Calculated properties

* adsorbed CH2F2 on the Si0.5Ge0.5(100)-2×1 surface with singly H-terminated dimers (one H per dimer atom), associative (non-dissociative) adsorption at 0.82 nm⁻²: RPBE-D3//r²SCAN+rVV10 (remark: not checked against measurements; one random arrangement of the alloy) adsorption energy, negative when adsorption is favourable -0.14 eV
* trimethylsiloxy-functionalized α-cristobalite SiO2(101) (2.4 OSiMe3 and 2.4 OH per nm²) with adsorbed CH3, associative (non-dissociative) adsorption at 0.61 nm⁻²: RPBE-D3//r²SCAN+rVV10 (remark: not checked against measurements; distant slab atoms move, so it may depend on the cell's size; one of several forms of this termination; at best metastable, as a reacted form is lower in r2SCAN+rVV10) adsorption energy, negative when adsorption is favourable -0.23 eV
* HCl on NH2/H-terminated Si(100)-(2×1), one of each per dimer, with the NH2 groups all on one side of the dimer row, associative (non-dissociative) adsorption at 0.85 nm⁻²: RPA+rSE@PBEsol//r²SCAN+rVV10 (remark: not checked against measurements; at best metastable, as a reacted form is lower in r2SCAN+rVV10) adsorption energy, negative when adsorption is favourable -0.22 eV
* O2 on a chlorinated rutile TiO2(110) slab with 2.6 terminal and 2.6 bridging Cl per square nanometre, associative (non-dissociative) adsorption at 0.87 nm⁻²: ωB97M-V//r²SCAN+rVV10 (remark: not checked against measurements; depends on the slab's thickness) adsorption energy, negative when adsorption is favourable -0.23 eV
* SiMe3(OEt) adsorbed on hydroxylated α-Al2O3(0001), with 15.3 bridging OH per nm², coverage 0.73 per nm², intact: ωB97M-V//r²SCAN+rVV10 (remark: not checked against measurements) adsorption energy, negative when adsorption is favourable -0.88 eV
* adsorbed N2 on amorphous InGaZnO4 at an OH coverage of 6.9 groups per nm², associative (non-dissociative) adsorption at 0.86 nm⁻²: HSE06-D3//r²SCAN+rVV10 (remark: not checked against measurements; one small patch, and a learned potential made the glass; the surface is metastable, as it has a lower form) adsorption energy, negative when adsorption is favourable -0.24 eV
* C2H4 on F- and NH-terminated β-Si3N4(0001) (6.0 and 6.0 per nm², respectively), associative (non-dissociative) adsorption at 0.67 nm⁻²: r²SCAN+rVV10 (remark: not checked against measurements) adsorption energy, negative when adsorption is favourable -0.28 eV
* CH3OH adsorbed on Mo(110) precovered with 1.7 PhEt per nm², 1.75 nm² cell, PhEt: ethylbenzene: rev-vdW-DF2 (remark: this method missed its lab check on clean surfaces; the search may have missed a lower arrangement of the layer) surface binding energy of the adsorbate, E_b (negative if bound) -0.62 eV
* SiF4 adsorbed on Si-terminated ZrSi2(021) (axes c < a < b): optB88-vdW//rev-vdW-DF2 (remark: the same calculation in rev-vdW-DF2 missed its lab check) surface binding energy of the adsorbate, E_b (negative if bound) -0.28 eV, energy of formation from HF(g), SiH4(g) and H2(g) -5.64 eV
* adsorbed W(CO)6 on amorphous HfO2 at an OH coverage of 6.7 groups per nm², associative (non-dissociative) adsorption at 0.84 nm⁻²: HSE06-D3//r²SCAN+rVV10 (remark: not checked against measurements; one small patch, and a learned potential made the glass) adsorption energy, negative when adsorption is favourable -1.00 eV
* AlEt3 adsorbed on bare Ru(0001), associative (non-dissociative) adsorption at 0.99 nm⁻²: vdW-DF2 (remark: the same calculation in r2SCAN+rVV10 missed its lab check; partly dissociated, with a bond stretched by over 18%; counts from the monomer, though the vapour can be largely dimers) adsorption energy, negative when adsorption is favourable -1.12 eV
* PH3 adsorbate on Mo3Si(110), Si-terminated: rev-vdW-DF2 (remark: this method missed its lab check) surface binding energy of the adsorbate, E_b (negative if bound) -1.33 eV
* GeCl4 adsorbed on bare CoSi2(111), ending in a Si-Co-Si trilayer, coverage 0.91 per nm², intact: r²SCAN+rVV10 (remark: not checked against measurements; at best metastable, as a reacted form is lower in r2SCAN+rVV10) adsorption energy, negative when adsorption is favourable -0.43 eV
* H2O on OH/H-terminated AlN(10-10), one OH per top Al and one H per top N, associative (non-dissociative) adsorption at 1.08 nm⁻²: RPBE-D3//r²SCAN+rVV10 (remark: not checked against measurements; the surface is metastable, as it has a lower form) adsorption energy, negative when adsorption is favourable -0.47 eV
* WCl5 adsorbed on bare TiN(100), coverage 0.86 per nm², intact: r²SCAN+rVV10 (remark: this method missed its lab check) adsorption energy, negative when adsorption is favourable -5.82 eV
* EtNH2 adsorbed on bare Ir(111), associative (non-dissociative) adsorption at 0.98 nm⁻²: r²SCAN+rVV10 (remark: this method missed its lab check) adsorption energy, negative when adsorption is favourable -1.73 eV
* adsorbed NH3 on clean GaN(10-10), associative (non-dissociative) adsorption at 1.01 nm⁻²: r²SCAN+rVV10 (remark: not checked against measurements) adsorption energy, negative when adsorption is favourable -1.65 eV
* SiHMe3 adsorbed on bare bixbyite In2O3(111), associative (non-dissociative) adsorption at 0.56 nm⁻²: rev-vdW-DF2//r²SCAN+rVV10 (remark: not checked against measurements; at best metastable, as a reacted form is lower in r2SCAN+rVV10) adsorption energy, negative when adsorption is favourable -0.68 eV
* N2H4 adsorption complex on an isolated two-dimensional WSe2 single layer, associative (non-dissociative) adsorption at 0.66 nm⁻²: RPBE-D3//r²SCAN+rVV10 (remark: not checked against measurements) adsorption energy, negative when adsorption is favourable -0.28 eV